First-principles data

tetragonal intermetallic NbCo3 [I4/mmm] was studied in PBEsol, where its density equals 9.562 g/cm³, its mean distance to the nearest neighbour equals 2.542 Å, its lattice constant a equals 3.596 Å, its lattice constant c equals 7.245 Å and its mean distance from the Nb site to its 12 nearest neighbours equals 2.549 Å.